DFT results

Task: estimate the r²SCAN on r²SCAN+rVV10 geometries result for an N atom (bonded to 2 C and Si, and to Al of the surface) of intact adsorbed SiH3(NiPr2) on amorphous Al2O3 with a surface fluorine density of 7.2 nm⁻² (adsorbate coverage of 0.90 per nm²) (remark: one small patch, and a learned potential made the glass; the surface is metastable, as it has a lower form; a bond of the surface opens).
Answer: Bader charge of N (ground state) -1.55 e, Bader charge of N (with the core hole, counting its charge) -1.34 e and adsorbate's gain of Bader electrons with the core hole (which overstates the charge transfer) 0.12

Q: What does optB88-vdW//rev-vdW-DF2 give for adsorbed H atom on O-precovered Ir(111), O precoverage 5.8 × 10¹⁴ cm⁻² (cell cross-section 1.03 nm^2) (remark: the same calculation in rev-vdW-DF2 missed its lab check on clean surfaces)?
A: The formation energy (against H2(g)) is -0.46 eV and the change in adsorption energy from the clean surface (positive if weaker) is 0.01 eV.

Q: What does r²SCAN ΔSCF on r²SCAN+rVV10 geometries give for an F atom (bonded to Hf; one of 4 alike) of intact adsorbed HfF4 on α-cristobalite SiO2(101) with 4.9 Q³ silanols/nm² (adsorbate coverage of 0.61 per nm²) (remark: its lab check passed, but had no case like this)?
A: The core-level F 1s binding energy (from the vacuum level of the adsorbate-free surface, calibrated to one measured line) is 690.95 eV.

Q: What does optB88-vdW//r²SCAN+rVV10 give for the reaction HfCp2Me2 → Hf(C5H5)2Me* + Me* (HfCp2Me2 = bis(cyclopentadienyl)dimethylhafnium) at a full inhibitor layer of (dimethylamino)trimethylsilane (bound by SiMe3(NMe2) → SiC5H14N* + ½ H2; 2.0 per nm²) on clean (110) facet of W (simulation cell cross-section 1.48 nm²) (remark: not checked against measurements; a product has no bond to the surface, and might desorb; the inhibitors move aside, over an unknown barrier)?
A: The reaction energy (from the separated reactants to the adsorbed products) is -0.03 eV.

Q: What does transition-state theory on rev-vdW-DF2//r²SCAN+rVV10 give for the reaction Ru(EtCp)2 → C14H17Ru* + H* (by C-H scission; Ru(EtCp)2 = bis(ethylcyclopentadienyl)ruthenium) at a full inhibitor layer of benzenethiol (bound by PhSH → C6H5S* + ½ H2; 5.4 per nm²), less one molecule per cell, on clean (111) facet of Cu (cell footprint 1.48 nm², gas pressure set to 10 Pa) (remark: not checked against measurements; an unconfirmed saddle; the inhibitors move aside, over an unknown barrier; with estimated vibrations)?
A: The Arrhenius activation energy of the reaction from the adsorbed state (250 °C) is 2.75 eV, the log10 of the rate constant of the reaction from the adsorbed state in s⁻¹ (250 °C) is -12.6, the log10 of the reverse rate constant in s⁻¹ (250 °C) is 11.4 and the log10 of the reaction probability per collision (250 °C) is -27.0.

Task: estimate the r²SCAN+rVV10 result for the reaction Hf-O + H2O → Hf-OH + H-O of one molecule with one Hf-O bond in amorphous HfAl2O5 network (a single bond of length 2.07 Å selected for low TS energy, target Hf bound to 7 O, departing O bound to 2 Al plus 1 Hf at 103° and 104° from the bond) (remark: barely checked against measurements; a learned potential made the glass; other bonds change too; probably about 0.2 eV too low, to judge by coupled cluster on molecules; the search is unsure in glasses with a metal; the attacked bond doesn't fully break; includes a lasting rearrangement of the glass).
Answer: transition-state energy (relative to the free gas and the empty glass) -0.01 eV

Task: estimate the HSE06 result for the N_O–H_i complex in monoclinic hafnium oxide (O site, CN = 3 (Hf), d_avg = 2.08 Å, M = 0 μB (q = +2), 1 μB (q = +1)) (remark: a lower electronic state was found; one charge is never the lowest (negative U); the carrier changes its orbital on the way; one vibration describes it poorly; the host also self-traps holes; such barriers missed their lab check, and real ones can be far lower).
Answer: classical capture barrier from the configuration-coordinate curves (hole capture at charge +1) 0.24 eV and Marcus capture barrier (hole capture at charge +1) 0.12 eV

Q: What does scalar-relativistic ωB97M-V give for a two-atom system of uncharged Rb and I in free space (lowest-energy electronic solution found, vs. two non-interacting atoms) (remark: not checked against measurements)?
A: The interaction energy (2.2 Å apart) is 2.158 eV, the interaction energy (2.4 Å apart) is -0.779 eV and the interaction energy (2.6 Å apart) is -2.363 eV.

Task: estimate the LDA result for rutile-type TiO2 with 1 Ta on the Ti sublattice and 1 N on the O sublattice per 8-formula-unit cell (lowest-energy configuration found, relaxed to zero stress, space group Cm, parent rutile axes with a ≤ b) (remark: the same calculation in r2SCAN+rVV10 missed its lab check; undoped rutile TiO2 comes out much too soft).
Answer: soft-mode frequency along a 84 cm-1, soft-mode frequency along b 84 cm-1, soft-mode frequency along c 99 cm-1, soft-mode share of the ionic permittivity along a 0.15, soft-mode share of the ionic permittivity along b 0.15 and soft-mode share of the ionic permittivity along c 0.29

Q: What does PBEsol give for Ru2Al3 in I4/mmm (Os2Al3 prototype, [100] tensile loading, all other stresses zero) (remark: not checked against measurements)?
A: The engineering tensile strain at the peak stress is 11.2 %.

Q: What does r²SCAN-D4//ωB97X-D3(BJ) give for the gas-phase reaction MoH2Cp2 + Si(OH)(OSiH3)3 → MoH(OSi(OSiH3)3)Cp2 + H2 (second reactant: a molecular model of a lone silanol; surface modeled: silica) (remark: not checked against measurements)?
A: The reaction enthalpy at 298 K is -23.4 kJ/mol.

Task: estimate the r²SCAN+rVV10 result for the reaction O-H* + RuCpEt(CO)2 → O-Ru(C5H5)(CO)2* + C2H6 (RuCpEt(CO)2 = dicarbonyl(cyclopentadienyl)(ethyl)ruthenium) on β-Si3N4(0001) with 6.0 OH and 6.0 NH per nm² (1.50 nm² cell) (remark: the slab has a lower form).
Answer: length of the new Ru-O bond in the product 2.07 Å

Task: estimate the transition-state theory on rev-vdW-DF2//r²SCAN+rVV10 result for the etch step H2O2(g) → H2O (near the surface, with no covalent bond to it) + O (on its neighbour Si and the site's own Si), with the surface's Si-Si (the named bond) parted (the first reaction of H2O2 near the Si-Si back bond of (*Si)2SiF2; once the site has reacted with 1 HF) on Si(100)-(2×1), with one H on each dimer atom (1.18 nm² cell) (remark: r2SCAN+rVV10 missed its lab check on barriers; another bond may react more easily).
Answer: log10 of the rate of crossing the barrier in s⁻¹ (from the gas at 1 Torr, per free site, 25 °C) 0.2, log10 of the rate of crossing the barrier in s⁻¹ (from the gas at 1 Torr, per free site, 250 °C) 1.0, log10 of the rate of crossing the barrier in s⁻¹ (from the gas at 1 Torr, per free site, 600 °C) 1.6, log10 of the rate constant of crossing the barrier in s⁻¹ (from the adsorbed state, 25 °C) 6.5, log10 of the rate constant of crossing the barrier in s⁻¹ (from the adsorbed state, 250 °C) 8.9 and log10 of the rate constant of crossing the barrier in s⁻¹ (from the adsorbed state, 600 °C) 10.2

Task: estimate the DD-RSH-CAM result for La_Al in InAl7N8 in Cm (alloy with ordered site occupancy, 2a crystallographic site with 4 adjacent nitrogen atoms, 1.91 Å away on average) (remark: a charge may not be stable).
Answer: emission width at 300 K (electron capture at charge +1) 0.57 eV

Task: estimate the rev-vdW-DF2 result for the reaction COOH* → CO* + OH* on Mo/Si-terminated tetragonal MoSi2(110).
Answer: C-O distance in the transition state (breaking bond) 1.47 Å, magnitude of the transition state's imaginary frequency (rigid slab) 97 cm-1, net Bader charge on the adsorbate in the transition state -0.62 e and zero-point correction to the forward barrier -0.08 eV

Task: estimate the scalar-relativistic r²SCAN result for a two-atom system of uncharged Cl and Y in free space (lowest state found, impact parameter b = 0, vs. Ecm) (remark: not checked against measurements).
Answer: distance of closest approach (at 1000 eV) 0.538 Å and distance of closest approach (at 3000 eV) 0.3655 Å